DFT results

a 3C-SiC crystal (F-43m) with 3.0×10²¹ antimony atoms per cubic centimeter incorporated on 6.25% of its carbon sites (neutral dopants in a periodic supercell, undoped r2SCAN lattice parameters, without SOC) was studied in r2SCAN meta-GGA (remark: the same calculation in HSE06 missed its lab check), where its optical effective mass of the electrons equals 0.403 m_e and its unscreened plasma energy equals 3.22 eV.

Re-doped 2H-MoSe2 (P63/mmc) with 2% of Mo sites substituted (3.2×10²⁰ cm⁻³) (layered crystal in bulk form, neutral dopant superlattice, r2SCAN+rVV10 cell parameters of the undoped host, SOC excluded) was studied in LAK on r2SCAN+rVV10 geometries (remark: the same calculation in HSE06 missed its lab check; the sampled k-points may miss some valleys), where its optical effective mass of the electrons equals 0.652 m_e and its unscreened plasma energy equals 0.826 eV.